Within HSE06, Cs₂InBiI₆ (R-3, rhombohedral) is found to have a theoretical lowest direct band-gap energy E_dir of 1.327 eV.

CuInTe₂(100) (Pmn2₁, orthorhombic) (d_slab = 11.0 Å) was studied in LDA (remark: doubtful: it includes the strain energy of another functional's geometry), where its surface formation energy equals 0.41 J m-2.

BaSr3S2H4 (Cm) was studied in r2SCAN-L, where its average volume per atom equals 22.0 Å3/atom.

Zr₄CN (I4₁md, tetragonal) was studied in v2-sregTM, where its electronic density of states near the Fermi level (within about 0.4 eV) equals 0.596 states/eV per atom.

PtPd₅GeSi₂(010) (Amm2, orthorhombic) (d_slab = 11.2 Å) was studied in LDA, where its electronic density of states near the Fermi level (within about 0.2 eV) equals 0.266 states/eV per atom.

The Fe_Co defect in MnCo₂Sn (Fm-3m, cubic) (substitution level 1/16) was studied in PBEsol (remark: doubtful: the average over energy may be far from the value at the Fermi level itself, and can even change the other way), where its spin polarisation in the vicinity of the Fermi level equals 45.41 %.

The (100) surface of LaIrRhSnP (P4/nmm) (8.2 Å film) was studied in HSE06, where its E_vac − E_F equals 3.95 eV.

Within PBEsol, NbNiSn(110) (F-43m, cubic) (d_slab = 10.5 Å) is found to have an electronic density of states near the Fermi level (within about 0.2 eV) of 0.500 states/eV per atom.

In₂TeSe(11-20) (R-3m, rhombohedral) (d_slab = 6.4 Å) was studied in HSE06 (remark: doubtful: it includes the strain energy of another functional's geometry), where its surface formation energy equals 0.27 J m-2.

Within vdW-DF2, the Ag_Zn defect in Ba₃Zn₂P₄ (C2/m, monoclinic) (substitution level 1/8) (remark: doubtful: it includes the strain energy of another functional's geometry) is found to have a substitution energy of 0.54 eV.

Within HSE03, Gadox (Gd₂O₂S) is found to have a magnetization M of 2.80 Bohr magnetons per atom.

Within AM05, V₃Cr₅ (Im-3m, cubic) (remark: doubtful: it includes the strain energy of another functional's geometry) is found to have a ΔE_f of -0.08 eV atom⁻¹.

Within GW (G₀W₀@r2SCAN), Se substituting for S in RbAuZnS2 (C2/m) (1 in 12) is found to have a theoretical largest gap near E_F of 2.981 eV and a theoretical energy gap between occupied and unoccupied states of 2.981 eV.

Cs₂MgCl₄(100) (I4/mmm, tetragonal) (d_slab = 5.1 Å) was studied in HSE06, where its valence band maximum below the vacuum level equals 6.74 eV.

As measured, ZrAl3 (phase not stated) has a work function of 3.31 eV (1400 K, approximate). cubic ZrAl₃(111) (d_slab = 9.4 Å) was studied in r2SCAN, where its E_vac − E_F equals 4.44 eV.

Within PBEsol, the Ga_In defect (7-fold site) in Sr₃Au₂In₇ (C2/m, monoclinic) (substitution level 1/21) is found to have a substitution energy of -0.01 eV.

Within HSE06, a sheet of SrThBr6 is found to have a valence band maximum below the vacuum level of 7.40 eV.

Sr₄SnO₆ (R-3c, rhombohedral) was studied in PBEsol, where its average volume per atom equals 15.3 Å3/atom.

Within HSE06, the (11-20) surface of LiLuSTe (P3m1) (6.1 Å film) is found to have a ⟨d_NN⟩ of 2.514 Å, a slab thickness d between the centres of the outermost atoms of 4.595 Å and a closest atom–atom distance of 2.320 Å.

The Iᵢ (q = 0) defect in CdSn₂I₆ (C2/m, monoclinic) (27-atom supercell, elemental reference states) was studied in PET-OMAD-S (machine-learned potential) (remark: doubtful: it includes the strain energy of another functional's geometry), where its energy of formation equals 0.60 eV.

The (010) surface of Hg2Zn3Se3Te2 (Cm) (6.3 Å film) was studied in PBEsol, where its surface formation energy equals 0.29 J m-2.

Within r2SCAN-L, the P_Sc (q = 0) defect (15-fold site) in Sc₂Ni₁₂P₇ (P-6, hexagonal) (42-atom supercell, elemental reference states) (remark: doubtful: it includes the strain energy of another functional's geometry) is found to have an energy of formation of 4.74 eV.

Within r2SCAN, Hf substituting for Sc (site 1 of 3) in Sc3ZrGe2C2 (P3m1) (1 in 12) is found to have an electronic density of states near the Fermi level (within about 0.4 eV) of 0.247 states/eV per atom.

Within PBEsol, O substituting for S (site 2 of 3) in Cu2ZnSiS4 (Pmn21) (1 in 16) is found to have a substitution energy of -1.38 eV.